interstitial nitrogen just below the aluminum-terminated (100) surface of RuAl, N: 1.4 at./nm², strongest-binding site ≤ 2.15 Å deep by rev-vdW-DF2 -> maximum host-atom displacement 0.66 angstrom, E_strain(host) 1.44 eV